First-principles data

| formula | symmetry | method | heat of formation [eV per atom] |
|---|---|---|---|
| ErV2Al20 | Fd-3m | r2SCAN meta-GGA | -0.21 |